First-principles data

We ran ωB97M-V//ωB97X-D3(BJ) on the gas-phase dissociative electron attachment e⁻ + AlH(OMe) → AlH⁻ + OCH3 (remark: not checked against measurements) and found that its thermochemical threshold E_th(0 K) is 3.18 eV.
We ran ωB97M-V//ωB97X-D3(BJ) on the gas-phase dissociative electron attachment e⁻ + CuCp(thf) → Cu(thf) + Cp⁻ (thf: tetrahydrofuran) (remark: not checked against measurements) and found that its thermochemical threshold E_th(0 K) is 1.35 eV.
When the gas-phase dissociative electron attachment e⁻ + TeH(OSiMe3) → TeH + OSiMe3⁻ is calculated with CCSD(T)//ωB97X-D3(BJ) (remark: not checked against measurements), the thermochemical threshold E_th(0 K) is -0.32 eV.
We ran CCSD(T)//ωB97X-D3(BJ) on the gas-phase reaction e + IrOF4 → IrF4 + O⁺ + 2e (remark: not checked against measurements; some of this molecule's thresholds have a large triples correction) and found that its thermochemical threshold E_th(0 K) is 16.25 eV.
We ran B2GP-PLYP-D3(BJ)//ωB97X-D3(BJ) on the gas-phase reaction e + AsOBr3 → AsOBr2 + Br⁺ + 2e (remark: not checked against measurements) and found that its thermochemical threshold E_th(0 K) is 14.00 eV.
We ran PBE0-D3(BJ)//ωB97X-D3(BJ) on the gas-phase dissociative electron attachment e⁻ + TaClBr → TaCl⁻ + Br (remark: not checked against measurements; includes a large, rough spin-orbit shift; a ground state's spin is unsure) and found that its thermochemical threshold E_th(0 K) is 3.39 eV.
When the gas-phase dissociative ionization e⁻ + TeMe(NCO) → Te(NCO)⁺ + CH3 + 2 e⁻ is calculated with B2GP-PLYP-D3(BJ)//ωB97X-D3(BJ) (remark: not checked against measurements), the thermochemical threshold E_th(0 K) is 10.85 eV.
When the gas-phase dissociative ionization e⁻ + AlBr3(PMe3) → AlBr3 + PMe3⁺ + 2 e⁻ is calculated with B2GP-PLYP-D3(BJ)//ωB97X-D3(BJ) (remark: not checked against measurements), the thermochemical threshold E_th(0 K) is 9.37 eV.
When the gas-phase dissociative electron attachment e⁻ + SiCpCl → SiCl + Cp⁻ is calculated with ωB97M-V//ωB97X-D3(BJ) (remark: not checked against measurements), the thermochemical threshold E_th(0 K) is 1.45 eV.
We ran PBE0-D3(BJ)//ωB97X-D3(BJ) on the gas-phase dissociative electron attachment e⁻ + SF5Br → SF4Br⁻ + F (remark: not checked against measurements) and found that its thermochemical threshold E_th(0 K) is -0.60 eV.
We ran PBE0-D3(BJ)//ωB97X-D3(BJ) on the gas-phase dissociative ionization e⁻ + Ru(C2H4)(CO) → Ru(C2H4)⁺ + CO + 2 e⁻ (remark: not checked against measurements; a ground state's spin is unsure) and found that its thermochemical threshold E_th(0 K) is 8.84 eV.
When the gas-phase dissociative electron attachment e⁻ + SeHPh → SeH + Ph⁻ is calculated with B2GP-PLYP-D3(BJ)//ωB97X-D3(BJ) (remark: not checked against measurements), the thermochemical threshold E_th(0 K) is 2.13 eV.
When the gas-phase dissociative electron attachment e⁻ + RuCp(CO) → RuCp⁻ + CO is calculated with ωB97M-V//ωB97X-D3(BJ) (remark: not checked against measurements; a ground state's spin is unsure), the thermochemical threshold E_th(0 K) is 1.67 eV.
We ran PBE0-D3(BJ)//ωB97X-D3(BJ) on electron attachment to an isolated Y(SiH3)Cl2 molecule with dissociation into neutral YCl2 and the SiH3⁻ anion (remark: not checked against measurements) and found that its thermochemical threshold E_th(0 K) is 1.08 eV.
When the gas-phase ion-pair formation e⁻ + AlMe2(nPr) → AlMe2⁺ + nPr⁻ + e⁻ is calculated with r2SCAN-D4//ωB97X-D3(BJ) (remark: not checked against measurements), the thermochemical threshold E_th(0 K) is 9.49 eV.
When the gas-phase dissociative ionization e⁻ + AsHMe2 → AsMe2 + H⁺ + 2 e⁻ is calculated with CCSD(T)//ωB97X-D3(BJ) (remark: not checked against measurements), the thermochemical threshold E_th(0 K) is 16.66 eV.
When the gas-phase dissociative electron attachment e⁻ + NbO(OMe) → NbO + OCH3⁻ is calculated with ωB97M-V//ωB97X-D3(BJ) (remark: not checked against measurements), the thermochemical threshold E_th(0 K) is 2.71 eV.
When the gas-phase dissociative electron attachment e⁻ + W(CO)3(NH3) → W(CO)2(NH3)⁻ + CO is calculated with r2SCAN-D4//ωB97X-D3(BJ) (remark: not checked against measurements), the thermochemical threshold E_th(0 K) is 2.32 eV.
We ran PBE0-D3(BJ)//ωB97X-D3(BJ) on the gas-phase dissociative ionization e⁻ + IrO2Cl2 → IrOCl2⁺ + O + 2 e⁻ (remark: not checked against measurements) and found that its thermochemical threshold E_th(0 K) is 12.77 eV.
When the gas-phase dissociative ionization e⁻ + Bi(NH2)2 → Bi(NH2) + NH2⁺ + 2 e⁻ is calculated with ωB97M-V//ωB97X-D3(BJ) (remark: not checked against measurements), the thermochemical threshold E_th(0 K) is 13.09 eV.
When the gas-phase dissociative ionization e⁻ + WO2Et2 → WO2Et⁺ + C2H5 + 2 e⁻ is calculated with ωB97M-V//ωB97X-D3(BJ) (remark: not checked against measurements), the thermochemical threshold E_th(0 K) is 11.51 eV.
We ran PBE0-D3(BJ)//ωB97X-D3(BJ) on the gas-phase dissociative electron attachment e⁻ + Ta(NMe2) → Ta + NMe2⁻ (remark: not checked against measurements; an atom's spin-orbit lowering may be too small) and found that its thermochemical threshold E_th(0 K) is 3.17 eV.
We ran r2SCAN-D4//ωB97X-D3(BJ) on the gas-phase dissociative ionization e⁻ + Rh(EtCp)(C2H4)2 → Rh(C2H4)2 + EtCp⁺ + 2 e⁻ (remark: not checked against measurements; a ground state's spin is unsure) and found that its thermochemical threshold E_th(0 K) is 11.19 eV.
When the gas-phase dissociative electron attachment e⁻ + SiCl4(NHMe2) → SiCl4⁻ + HNMe2 is calculated with PBE0-D3(BJ)//ωB97X-D3(BJ) (remark: not checked against measurements), the thermochemical threshold E_th(0 K) is -0.59 eV.
When the gas-phase dissociative electron attachment e⁻ + Al(nPr)Cl2 → Al(nPr)Cl⁻ + Cl is calculated with PBE0-D3(BJ)//ωB97X-D3(BJ) (remark: not checked against measurements), the thermochemical threshold E_th(0 K) is 3.55 eV.
When the gas-phase dissociative electron attachment e⁻ + TaO2 → TaO + O⁻ is calculated with CCSD(T)//ωB97X-D3(BJ) (remark: not checked against measurements), the thermochemical threshold E_th(0 K) is 5.26 eV.
When the gas-phase dissociative electron attachment e⁻ + BiMe → Bi⁻ + CH3 is calculated with r2SCAN-D4//ωB97X-D3(BJ) (remark: not checked against measurements), the thermochemical threshold E_th(0 K) is 0.54 eV.
We ran B2GP-PLYP-D3(BJ)//ωB97X-D3(BJ) on the gas-phase dissociative ionization e⁻ + MgEt(NH2) → MgEt + NH2⁺ + 2 e⁻ (remark: not checked against measurements) and found that its thermochemical threshold E_th(0 K) is 14.61 eV.
When the gas-phase dissociative ionization e⁻ + Pt(CO)2(SMe2) → Pt(CO)(SMe2)⁺ + CO + 2 e⁻ is calculated with ωB97M-V//ωB97X-D3(BJ) (remark: not checked against measurements; far from the other functionals), the thermochemical threshold E_th(0 K) is 8.31 eV.
When the gas-phase dissociative ionization e⁻ + n-C3F7 → CF3CF2CF + F⁺ + 2 e⁻ (parent molecule: heptafluoropropyl radical) is calculated with B2GP-PLYP-D3(BJ)//ωB97X-D3(BJ) (remark: not checked against measurements), the thermochemical threshold E_th(0 K) is 22.19 eV.
We ran B2GP-PLYP-D3(BJ)//ωB97X-D3(BJ) on the gas-phase ion-pair formation e⁻ + TiCl3(NHtBu) → TiCl3⁻ + NHtBu⁺ (rearranged) + e⁻ (remark: not checked against measurements) and found that its thermochemical threshold E_th(0 K) is 6.53 eV.
When the gas-phase reaction e + CF3NF2 → NF2CF2 + F⁺ + 2e (parent molecule: pentafluoromethylamine) is calculated with CCSD(T)//ωB97X-D3(BJ), the thermochemical threshold E_th(0 K) is 22.73 eV.